DFT (r2SCAN) gives the nearest metal to an H on metal at an O vacancy holding two H (charge 0) in amorphous InGaZnO4 of low density (5.53 g/cm³) (remark: such values missed their lab check; a learned potential made the glass; some sites include a lasting rearrangement of the glass) a max abs(C_Q) of ⁷¹Ga for 6 sites with Ga as that atom of 24.4 MHz and a standard deviation (1σ) of the magnitude of the ⁷¹Ga quadrupolar coupling constant C_Q over 6 sites where that atom is Ga of 6.3 MHz.